We ran MS0 on HfSSe3Ta (P3m1, no. 156) and found that its D(E) averaged from about 0.4 eV below to about 0.4 eV above EF is 0.346 states/eV per atom.
We ran r2SCAN meta-GGA on As substituting for Ge in BaPdSiGe2 (I4mm) (1 in 10) and found that its D(E) averaged from about 0.4 eV below to about 0.4 eV above EF is 0.340 states/eV per atom.
We ran AM05 on Cl5Cs2OW (I4mm, no. 107) (remark: doubtful: the average over energy may be far from the value at the Fermi level itself, and can even change the other way) and found that its D(E) averaged from about 0.4 eV below to about 0.4 eV above EF is 0.290 states/eV per atom.
When the Si(C) defect in CHfNTa (P3m1, no. 156) (site fraction 1/9) is calculated with HSE06 hybrid DFT, the D(E) averaged from about 0.4 eV below to about 0.4 eV above EF is 0.158 states/eV per atom.